Within ωB97X-D3(BJ), the gas-phase TS connecting the reactants HF and Si(OCH3)(OSiH3)3 with the products CH3OH and SiF(OSiH3)3 (singlet path; second reactant: a molecular model of a methoxy group; surface modeled: silica) is found to have a d(H–F) of the breaking bond of 1.35 Å, a Mayer bond order of the breaking H–F bond of 0.26, a d(Si–O) of the breaking bond of 1.78 Å, a Mayer bond order of the breaking Si–O bond of 0.81, a length of the developing hydrogen–oxygen bond of 1.06 Å and a Mayer bond order of the forming H-O bond of 0.67.
gaseous InMe2(CH2tBu) was studied in PBE0-D3(BJ), where its μ equals 0.23 D, its ε_HOMO equals -6.67 eV, its theoretical HOMO–LUMO gap equals 5.82 eV, its ZPE correction to the electronic energy equals 574.4 kJ/mol, its standard molar entropy at 298 K equals 488 J/(mol K) and its ω of the strongest IR band (harmonic) equals 3111 cm-1.